First-principles data

Formula & System & Functional & Remark & Fermi-referenced Ni 2p3/2 XPS binding energy calibrated to a single measured peak [eV] \\
\hline
clean (010)-oriented NiSi surface (Pnma convention, b shorter than a and c) & surface Ni atom (bonded to 5 Si, and to Ta of the adsorbate; 0.2 Å below the adsorbate-free surface's top heavy atom) beside reacted TaCl5 (split into Cl3Ta (on Ni and Si) and 2 × Cl (on Si)), at a coverage of 0.89/nm² & PBEsol ΔSCF on r2SCAN+rVV10 geometries & its lab check passed, but had no case like this; the thin slab distorts; the surface is metastable, as it has a lower form; its calibration, in a metal, may not carry over; other products may be lower & 853.52 \\